Calculated properties

cubic Laves phase YbCo<sub>2</sub> by PBEsol -> highest spin moment of any atom 1.362 Bohr magnetons
CaNiGe (P4/nmm) by LDA -> formation enthalpy -0.63 eV per atom